{"compound": "Y in place of Zr paired with a vacancy of O at the 180° domain wall on (010) in polar orthorhombic (Pca21) ZrO2", "system": "with the tetragonal pattern kept and the polar layers in register, charge +1, defect at (0, 0, 0) and (0.25, -0.25, -0.25) of the non-polar parent's cell, 3-fold O site, one defect per 54 Å² of wall", "method": "r²SCAN+rVV10", "remark": "the defect changes its form as the wall passes", "shortest bond length of Y in the energetically favored domain [Å]": 2.18, "AIM charge of Y (Bader partitioning) in the domain of lowest energy [e]": 2.22}
{"compound": "Y_Hf–V_O pair at the 180° domain wall lying in the (100) plane of the polar o-phase (Pca2₁) of HfO2", "system": "same sign of tetragonal distortion in both domains, no polar-layer offset, defect of charge +1 at fractional coordinates (0.5, 0, 0.5) and (0.25, -0.25, 0.25) of the paraelectric parent, 3-coordinated oxygen site, wall area 51 Å² per defect", "method": "r²SCAN+rVV10", "shortest bond length of Y at its most favourable position at the domain wall [Å]": 2.10, "Y Bader charge at the energetically favoured wall site [e]": 2.22, "shortest bond length of Y in the energetically favored domain [Å]": 2.18, "AIM charge of Y (Bader partitioning) in the domain of lowest energy [e]": 2.22}
{"compound": "Y-doped 180° (010) domain wall (Y on the Hf site) in the polar orthorhombic Pca2_1 phase of Hf0.5Zr0.5O2", "system": "defect in charge state -1 at (0, 0, 0) of the nonpolar parent phase's cell, one per 53 Å² of wall, cations ordered in alternate (001) layers, tetragonal pattern conserved, polar layers in registry", "method": "r²SCAN+rVV10", "shortest bond length of Y at its most favourable position at the domain wall [Å]": 2.20, "Y Bader charge at the energetically favoured wall site [e]": 2.25, "shortest bond length of Y in the energetically favored domain [Å]": 2.16, "AIM charge of Y (Bader partitioning) in the domain of lowest energy [e]": 2.25}
{"compound": "substitutional Y on the Al site at the 180° domain wall lying in the (10-10) plane of wurtzite AlN", "system": "zigzag polarity inversion boundary (IDB*), -2% biaxial strain normal to [0001], defect charge 0 e, one defect for every 92 Å² of boundary", "method": "r²SCAN+rVV10", "shortest bond length of Y at its most favourable position at the domain wall [Å]": 2.13, "Y Bader charge at the energetically favoured wall site [e]": 1.94, "shortest bond length of Y in the energetically favored domain [Å]": 2.13, "AIM charge of Y (Bader partitioning) in the domain of lowest energy [e]": 1.94}